HfTi₂N₃ (C2/m, No. 12) was studied in r²SCAN, where its bulk modulus equals 271 GPa.
Ca16Mo15SiO48 (P-1) was studied in r²SCAN+U, where its bulk modulus equals 181 GPa.
KMgAs (P4/nmm, No. 129) was studied in r²SCAN+rVV10, where its bulk modulus equals 32 GPa.
RuZn3 (I4/mmm) was studied in r²SCAN, where its bulk modulus equals 152 GPa.